| Formula | Symmetry | Case | Method | Result |
|---|---|---|---|---|
| AcNaPb₂SSe₃ | Imm2 | - | HSE | ΔE_mix vs. I4̄m2 NaAcPb₂S₄ and I4̄m2 NaAcPb₂Se₄ 0.379 meV atom⁻¹ |
| (100) MnPt₂Zr surface | I4/mmm | 6.0 Å thick | HSE | magnetization M 1.1 Bohr magnetons per atom |